Computed values

According to r²SCAN+rVV10, InMe3 adsorbed on hydroxylated monoclinic ZrO2(001), with 7.5 bridging OH per nm² (coverage 0.93 per nm², intact) has a shortest adsorbate–surface In–O distance of 2.29 Å and a maximum change in In–C bond length upon adsorption of 0.042 Å.